InGaAs₂ (110)/Sb interface | r2SCAN with HSE06 band edges (remark: this method failed a lab check: a barrier's change between two contacts on one III–V crystal; this method failed a lab check: a barrier's change between two nitrides or other such compounds on Si or Ge) | n-SBH: 0.0714 eV | p-SBH: 0.448 eV
CdF₂ (111) [Fm3̄m] contacted by YCu₅ (0001) [P6/mmm] | r2SCAN+rVV10 with HSE06 band edges (remark: this method failed a lab check: a barrier's change between two metals on one substrate) | n-SBH: 0.135 eV | p-SBH: 5.09 eV
1L-PdSe₂/CuZn (110) interface | r2SCAN+rVV10 with HSE06 band edges (remark: the sheet didn't stay whole; this method failed a lab check: a barrier's change between two contacts, against spectra) | n-SBH: 1.19 eV | p-SBH: 1.06 eV
Ca₃Ti₂O₇ (100) [Cmc2₁] contacted by In (110) [I4/mmm] | r2SCAN+rVV10 with HSE06 band edges (remark: this method failed a lab check: a barrier's change between two metals on one substrate) | n-SBH: 0.577 eV | p-SBH: 3.46 eV
1L-ZrS₂/Co (0001) interface | r2SCAN+rVV10 with HSE06 band edges (remark: this method failed a lab check: a barrier's change between two contacts, against spectra) | n-SBH: 0.400 eV | p-SBH: 1.59 eV
4H-SiC/a-AlO₀.₆N₀.₆ interface | r2SCAN with hybrid band edges (remark: a learned potential made the glass; this method failed a lab check: barrier for electrons) | electron barrier from the semiconductor into the insulator: 0.340 eV
P63/mmc Ti(0001) on R-3 NiTiO3(0001) | r2SCAN+rVV10 with HSE06 band edges (remark: this method failed a lab check: a barrier's change between two metals on one substrate) | n-SBH: 0.685 eV | p-SBH: 3.48 eV
Pm-3m AuZn(110) on P63mc AlN(11-20) | r2SCAN+rVV10 with HSE06 band edges (remark: this method failed a lab check: a barrier's change between two metals on one substrate) | n-SBH: 3.13 eV | p-SBH: 2.52 eV
PrOCl (001) [P4/nmm] contacted by Al (100) [Fm3̄m] | r2SCAN+rVV10 with HSE06 band edges (remark: this method failed a lab check: a barrier's change between two metals on one substrate; 4f levels left out) | n-SBH: 2.03 eV | p-SBH: 3.86 eV
MgF₂ (110) covered by Ti (0001) | r2SCAN+rVV10 with HSE06 band edges | n-SBH: 2.39 eV
TbNiSb (100) [F4̄3m] contacted by TaSi₂ (101̄0) [P6₄22] | r2SCAN+rVV10 with HSE06 band edges (remark: this method failed a lab check: a barrier's change between two metals on one substrate; 4f levels left out) | n-SBH: 0.145 eV | p-SBH: 0.302 eV
NiGe on GaP(110) | r2SCAN with HSE06 band edges (remark: this method failed a lab check: a barrier's change between two contacts on one III–V crystal; this method failed a lab check: a barrier's change between two nitrides or other such compounds on Si or Ge) | n-SBH: 1.31 eV | p-SBH: 0.920 eV
P63/mmc C(0001) on P-3m1 MgI2(0001) | r2SCAN+rVV10 with HSE06 band edges (remark: this method failed a lab check: a barrier's change between two metals on one substrate) | n-SBH: 1.70 eV | p-SBH: 2.43 eV
GaP (110)/TaSi₂ interface | r2SCAN with HSE06 band edges (remark: this method failed a lab check: a barrier's change between two contacts on one III–V crystal; this method failed a lab check: a barrier's change between two nitrides or other such compounds on Si or Ge) | n-SBH: 1.08 eV | p-SBH: 1.15 eV
Zn₂SnO₄ (001) [Imma] [spinel (100)] contacted by Ta₃B₂ (100) [P4/mbm] | r2SCAN+rVV10 with HSE06 band edges (remark: this method failed a lab check: a barrier's change between two metals on one substrate) | n-SBH: -0.171 eV | p-SBH: 2.99 eV
MgSiN₂ (010) [Pna2₁] contacted by Nb₄AlC₃ (0001) [P6₃/mmc] | r2SCAN+rVV10 with HSE06 band edges (remark: this method failed a lab check: a barrier's change between two metals on one substrate) | n-SBH: 2.49 eV | p-SBH: 3.10 eV
InGaAs₂ (110)/NiAs interface | r2SCAN with HSE06 band edges (remark: this method failed a lab check: a barrier's change between two contacts on one III–V crystal; this method failed a lab check: a barrier's change between two nitrides or other such compounds on Si or Ge) | n-SBH: -0.0617 eV | p-SBH: 0.581 eV
SrO (100) [Fm3̄m] contacted by Sr₂Nb₅O₉ (001) [P4/mmm] | r2SCAN+rVV10 with HSE06 band edges (remark: this method failed a lab check: a barrier's change between two metals on one substrate) | n-SBH: 1.28 eV | p-SBH: 3.49 eV
Pm-3m AuZn(110) on P21/m HfSe3(001) | r2SCAN+rVV10 with HSE06 band edges (remark: this method failed a lab check: a barrier's change between two metals on one substrate) | n-SBH: 0.203 eV | p-SBH: 0.624 eV
GaN/a-BeTiO₃ interface | r2SCAN with hybrid band edges (remark: a learned potential made the glass; this method failed a lab check: barrier for electrons) | electron barrier from the semiconductor into the insulator: 0.910 eV
Si (100)/Pt₂Si interface | r2SCAN with HSE06 band edges | n-SBH: 0.571 eV | p-SBH: 0.548 eV [observed: Pt2Si on Si: Schottky barrier for electrons 0.78 eV (n-type Si)]
I4/mmm TiAl3(112) on Pmc21 AlGaN2(100) [wurtzite (11-20)] | r2SCAN+rVV10 with HSE06 band edges (remark: this method failed a lab check: a barrier's change between two metals on one substrate) | n-SBH: 1.63 eV | p-SBH: 2.75 eV
4H-SiC/a-BLaO₃ interface | r2SCAN with hybrid band edges (remark: a learned potential made the glass; this method failed a lab check: barrier for electrons) | electron barrier from the semiconductor into the insulator: 1.48 eV
GaN/a-Hf₂P₂O₉ interface | r2SCAN with hybrid band edges (remark: a learned potential made the glass; this method failed a lab check: barrier for electrons) | electron barrier from the semiconductor into the insulator: 3.42 eV
Fm-3m Cu(110) on P42/nmc HfO2(100), fit 2 | r2SCAN+rVV10 with HSE06 band edges (remark: this method failed a lab check: a barrier's change between two metals on one substrate) | n-SBH: 2.08 eV | p-SBH: 4.22 eV
Sc₂Te₃ (001) [Fddd] contacted by Ru (0001) [P6₃/mmc] | r2SCAN+rVV10 with HSE06 band edges (remark: this method failed a lab check: a barrier's change between two metals on one substrate) | n-SBH: 0.154 eV | p-SBH: 0.175 eV
LiF (100) [Fm3̄m] contacted by Ho (101̄0) [P6₃/mmc] | r2SCAN+rVV10 with HSE06 band edges (remark: this method failed a lab check: a barrier's change between two metals on one substrate; 4f levels left out) | n-SBH: 4.07 eV | p-SBH: 7.77 eV
ZnF₂ (101) [P4₂/mnm] contacted by LaZn₅ (0001) [P6/mmm] | r2SCAN+rVV10 with HSE06 band edges (remark: this method failed a lab check: a barrier's change between two metals on one substrate) | n-SBH: 1.31 eV | p-SBH: 4.85 eV
LiTaO₃ (101̄0) covered by Ir (001) | r2SCAN+rVV10 with HSE06 band edges | n-SBH: 1.85 eV
BN (110) [F4̄3m] contacted by Hf (101̄0) [P6₃/mmc] | r2SCAN+rVV10 with HSE06 band edges (remark: this method failed a lab check: a barrier's change between two metals on one substrate) | n-SBH: 2.98 eV | p-SBH: 2.81 eV
Mo on AlGaAs2(001) | r2SCAN with HSE06 band edges (remark: this method failed a lab check: a barrier's change between two contacts on one III–V crystal; this method failed a lab check: a barrier's change between two nitrides or other such compounds on Si or Ge) | n-SBH: 0.975 eV | p-SBH: 0.764 eV
ZnSe (001)/CoSi₂ interface | r2SCAN with HSE06 band edges (remark: this method failed a lab check: a barrier's change between two contacts on one III–V crystal; this method failed a lab check: a barrier's change between two nitrides or other such compounds on Si or Ge) | n-SBH: 1.09 eV | p-SBH: 1.20 eV